Simulation summary

Ge3Sn2SiN8 [Pm] by HSE06 (remark: doubtful: it includes the strain energy of another functional's geometry) => formation energy referenced to the P-6 phases of Ge3Si3N8 and Ge3Sn3N8 55.00 meV per atom